{"compound": "a-In-Zn-O (cation ratio In:Zn = 1:3)", "system": "Zn atom (with a share of the trapped electrons; neighbours O at 1.98, 1.99 and 2.06 Å; nearest metal Zn at 2.51 Å; 1.91 Å from the defect) at an O vacancy (charge 0; the missing O was bonded to 4 Zn; nearest metals Zn at 1.5 Å, Zn at 1.9 Å, Zn at 2.2 Å, Zn at 2.3 Å and Zn at 3.3 Å)", "method": "r²SCAN", "remark": "such values missed their lab check; a learned potential made the glass; includes a lasting rearrangement of the glass", "⁶⁷Zn NQCC (C_Q) [MHz]": 17.4, "quadrupolar asymmetry parameter ηQ": 0.31}
{"compound": "a-In-Zn-O (cation ratio In:Zn = 1:5)", "system": "Zn atom (bonded to 4 O at 1.88 to 2.08 Å) (the lower in coupling of 2 such), pristine structure from quench run 1", "method": "r2SCAN with semicore states", "remark": "such values missed their lab check; a learned potential made the glass", "⁶⁷Zn NQCC (C_Q) [MHz]": -30.8}
{"compound": "amorphous InGaZnO_x (In/Ga/Zn molar ratio 3/1/2)", "system": "Zn atom (bonded to 5 O at 1.99 to 2.17 Å), pristine structure from quench run 2", "method": "r²SCAN", "remark": "such values missed their lab check; a learned potential made the glass", "⁶⁷Zn NQCC (C_Q) [MHz]": 6.5, "quadrupolar asymmetry parameter ηQ": 0.72}
{"compound": "a-InGaZnO4 (low density, 4.75 g/cc)", "system": "Zn atom (bonded to 4 O; to 3 O without the defect; 3.87 Å from the defect) at an O vacancy (charge +2; the missing O was bonded to 3 In; nearest metals In at 2.3 Å, In at 2.5 Å, In at 2.7 Å, Ga at 3.2 Å and Ga at 3.6 Å)", "method": "r²SCAN", "remark": "such values missed their lab check; a learned potential made the glass", "⁶⁷Zn NQCC (C_Q) [MHz]": -28.8, "quadrupolar asymmetry parameter ηQ": 0.58}
{"compound": "a-In-Zn-O (cation ratio In:Zn = 1:1)", "system": "Zn atom (bonded to 4 O; 3.48 Å from the defect) at an O vacancy holding two H (charge 0; as two H on metals; the missing O was bonded to 4 In; nearest metals In at 2.1 Å, In at 2.1 Å, In at 2.3 Å, In at 2.5 Å and In at 3.5 Å)", "method": "LAK on r2SCAN geometries", "remark": "such values missed their lab check; a learned potential made the glass; includes a lasting rearrangement of the glass", "⁶⁷Zn NQCC (C_Q) [MHz]": 20.1}
{"compound": "amorphous InGaZnO_x (In/Ga/Zn molar ratio 4/2/3)", "system": "Zn atom (bonded to 4 O at 1.93 to 2.11 Å), pristine structure from quench run 6", "method": "LAK on r2SCAN geometries", "remark": "such values missed their lab check; a learned potential made the glass", "⁶⁷Zn NQCC (C_Q) [MHz]": 24.7}
{"compound": "amorphous InGaZnO_x (In/Ga/Zn molar ratio 1/4/1)", "system": "Zn atom (bonded to 4 O at 1.91 to 2.03 Å), pristine structure from quench run 1", "method": "r2SCAN with semicore states", "remark": "such values missed their lab check; a learned potential made the glass", "⁶⁷Zn NQCC (C_Q) [MHz]": 27.5}
{"compound": "amorphous InGaZnO_x (In/Ga/Zn molar ratio 1/1/4)", "system": "Zn atom (neighbours O at 1.87, 1.88, 2.07 and 2.21 Å; nearest metal Zn at 2.88 Å; 2.3 Å from the defect) at an O vacancy (charge +2; the missing O was bonded to 1 Ga and 3 Zn; nearest metals Zn at 1.8 Å, Zn at 2.3 Å, Zn at 2.3 Å, Ga at 2.3 Å and Ga at 3.2 Å)", "method": "r²SCAN", "remark": "such values missed their lab check; a learned potential made the glass; includes a lasting rearrangement of the glass", "⁶⁷Zn NQCC (C_Q) [MHz]": 33.4, "quadrupolar asymmetry parameter ηQ": 0.83}
{"compound": "amorphous InGaZnO_x (In/Ga/Zn molar ratio 1/3/2)", "system": "Zn atom (bonded to 4 O and 1 H; to 4 O without the defect; 2.19 Å from the defect) at interstitial H (charge -1; as H on metal; nearest metals In at 1.8 Å, Zn at 2.2 Å, Zn at 2.9 Å, Zn at 2.9 Å and Ga at 3.1 Å)", "method": "r²SCAN", "remark": "such values missed their lab check; a learned potential made the glass; usually not the lowest form at this charge; includes a lasting rearrangement of the glass", "⁶⁷Zn NQCC (C_Q) [MHz]": 39.9, "quadrupolar asymmetry parameter ηQ": 0.59}
{"compound": "amorphous In-Ga-Zn oxide (In:Ga:Zn = 1:3:6)", "system": "Zn atom (bonded to 4 O; 3.31 Å from the defect) at an O vacancy (charge +2; the missing O was bonded to 1 In and 3 Zn; nearest metals Zn at 2.2 Å, In at 2.4 Å, Zn at 2.8 Å, Ga at 3.0 Å and Zn at 3.0 Å)", "method": "HSE06 on r2SCAN geometries", "remark": "such values missed their lab check; a learned potential made the glass", "⁶⁷Zn NQCC (C_Q) [MHz]": -23.6}
{"compound": "amorphous Ga-Zn oxide (Ga:Zn = 1:2)", "system": "Zn atom (bonded to 4 O; 2.50 Å from the defect) at an O vacancy holding one H (charge +1; as H on metal; the missing O was bonded to 2 Ga and 1 Zn; nearest metals Ga at 1.8 Å, Zn at 1.9 Å, Zn at 2.5 Å, Ga at 3.2 Å and Zn at 3.6 Å)", "method": "LAK on r2SCAN geometries", "remark": "such values missed their lab check; a learned potential made the glass; includes a lasting rearrangement of the glass", "⁶⁷Zn NQCC (C_Q) [MHz]": 21.4}
{"compound": "amorphous In-Ga-Zn oxide (In:Ga:Zn = 3:1:1)", "system": "Zn atom (bonded to 4 O at 1.95 to 2.07 Å), defect-free, quenched sample 3", "method": "r2SCAN with semicore states", "remark": "such values missed their lab check; a learned potential made the glass", "⁶⁷Zn NQCC (C_Q) [MHz]": 17.5}
{"compound": "amorphous InGaZnO_x (In/Ga/Zn molar ratio 2/1/1)", "system": "Zn atom (bonded to 4 O; 3.46 Å from the defect) at an O vacancy holding two H (charge 0; as two H on metals; the missing O was bonded to 1 In, 1 Ga and 2 Zn; nearest metals In at 1.9 Å, Ga at 2.0 Å, Zn at 2.1 Å, Zn at 2.2 Å and Zn at 3.6 Å)", "method": "HSE06 on r2SCAN geometries", "remark": "such values missed their lab check; a learned potential made the glass", "⁶⁷Zn NQCC (C_Q) [MHz]": 24.5}
{"compound": "amorphous In-Ga-Zn oxide (In:Ga:Zn = 10:1:1)", "system": "Zn atom (bonded to 4 O; 3.18 Å from the defect) at an O vacancy (charge +2; the missing O was bonded to 3 In; nearest metals In at 2.4 Å, In at 2.6 Å, In at 2.9 Å, In at 2.9 Å and Zn at 3.2 Å)", "method": "HSE06 on r2SCAN geometries", "remark": "such values missed their lab check; a learned potential made the glass", "⁶⁷Zn NQCC (C_Q) [MHz]": -22.1}
{"compound": "a-In-Zn-O (cation ratio In:Zn = 5:1)", "system": "Zn atom (neighbours O at 1.94, 1.98 and 2.05 Å; H at 1.73 Å; nearest metal Zn at 3.07 Å; 1.73 Å from the defect) at an O vacancy holding two H (charge +2; as one H on metal and a hydroxyl; the missing O was bonded to 4 In and 1 Zn; nearest metals Zn at 2.0 Å, In at 2.3 Å, In at 2.6 Å, In at 2.7 Å and In at 2.8 Å)", "method": "LAK on r2SCAN geometries", "remark": "such values missed their lab check; a learned potential made the glass", "⁶⁷Zn NQCC (C_Q) [MHz]": 22.4, "quadrupolar asymmetry parameter ηQ": 0.26}
{"compound": "amorphous InGaZnO_x (In/Ga/Zn molar ratio 2/1/2)", "system": "Zn atom (bonded to 4 O; 3.76 Å from the defect) at an O vacancy (charge 0; the missing O was bonded to 2 Ga and 1 Zn; nearest metals Ga at 1.4 Å, Ga at 1.7 Å, Zn at 2.0 Å, Zn at 3.0 Å and In at 3.2 Å)", "method": "HSE06 on r2SCAN geometries", "remark": "such values missed their lab check; a learned potential made the glass", "⁶⁷Zn NQCC (C_Q) [MHz]": -22.8}
{"compound": "amorphous In-Ga-Zn oxide (In:Ga:Zn = 2:2:1)", "system": "Zn atom (neighbours O at 1.95, 1.98, 2.02 and 2.10 Å; nearest metal Ga at 2.97 Å; 3.84 Å from the defect) at interstitial H (charge +1; as a hydroxyl; nearest metals Ga at 2.4 Å, In at 2.5 Å, Ga at 2.5 Å, Zn at 2.6 Å and Ga at 2.9 Å)", "method": "LAK on r2SCAN geometries", "remark": "such values missed their lab check; a learned potential made the glass", "⁶⁷Zn NQCC (C_Q) [MHz]": 27.3, "quadrupolar asymmetry parameter ηQ": 0.69}
{"compound": "a-Ga-Zn-O (cation ratio Ga:Zn = 1:5)", "system": "Zn atom (neighbours O at 1.98, 2.00 and 2.06 Å; H at 1.67 Å; nearest metal Zn at 2.88 Å; 1.67 Å from the defect) at an O vacancy holding one H (charge -1; as H on metal; the missing O was bonded to 1 Ga and 2 Zn; nearest metals Zn at 1.8 Å, Zn at 2.1 Å, Zn at 2.7 Å, Zn at 2.7 Å and Ga at 2.9 Å)", "method": "LAK on r2SCAN geometries", "remark": "such values missed their lab check; a learned potential made the glass; metals trap two of the electrons, and in HSE06 such forms are almost never as stable as charge +1", "⁶⁷Zn NQCC (C_Q) [MHz]": 11.0, "quadrupolar asymmetry parameter ηQ": 0.67}
{"compound": "amorphous InGaZnO_x (In/Ga/Zn molar ratio 1/1/2)", "system": "Zn atom (bonded to 4 O; 3.92 Å from the defect) at an O vacancy (charge +2; the missing O was bonded to 2 In and 2 Zn; nearest metals In at 2.0 Å, Zn at 2.4 Å, In at 2.5 Å, Zn at 3.2 Å and Zn at 3.3 Å)", "method": "r²SCAN", "remark": "such values missed their lab check; a learned potential made the glass; includes a lasting rearrangement of the glass", "⁶⁷Zn NQCC (C_Q) [MHz]": -32.1, "quadrupolar asymmetry parameter ηQ": 0.54}
{"compound": "amorphous InGaZnO_x (In/Ga/Zn molar ratio 5/1/6)", "system": "Zn atom (bonded to 4 O; 2.96 Å from the defect) at interstitial H (charge +1; as a hydroxyl; nearest metals Zn at 2.5 Å, In at 2.5 Å, Ga at 2.6 Å, Zn at 2.7 Å and Zn at 3.0 Å)", "method": "r²SCAN", "remark": "such values missed their lab check; a learned potential made the glass; includes a lasting rearrangement of the glass", "⁶⁷Zn NQCC (C_Q) [MHz]": 21.1, "quadrupolar asymmetry parameter ηQ": 0.57}
{"compound": "amorphous InGaZnO_x (In/Ga/Zn molar ratio 2/3/1)", "system": "Zn atom (bonded to 5 O at 1.94 to 2.15 Å), pristine structure from quench run 1", "method": "r2SCAN with semicore states", "remark": "such values missed their lab check; a learned potential made the glass", "⁶⁷Zn NQCC (C_Q) [MHz]": -15.3}
{"compound": "a-Ga-Zn-O (cation ratio Ga:Zn = 5:1)", "system": "Zn atom (bonded to 4 O at 2.01 to 2.15 Å), pristine structure from quench run 1", "method": "HSE06 on r2SCAN geometries", "remark": "such values missed their lab check; a learned potential made the glass; the sign means little, as η is near 1", "⁶⁷Zn NQCC (C_Q) [MHz]": -16.1}
{"compound": "a-In-Zn-O (cation ratio In:Zn = 1:2)", "system": "Zn atom (bonded to 3 O; 3.28 Å from the defect) at interstitial H (charge +1; as a hydroxyl; nearest metals Zn at 2.3 Å, In at 2.6 Å, In at 2.8 Å, In at 2.9 Å and Zn at 3.2 Å)", "method": "HSE06 on r2SCAN geometries", "remark": "such values missed their lab check; a learned potential made the glass", "⁶⁷Zn NQCC (C_Q) [MHz]": 55.1}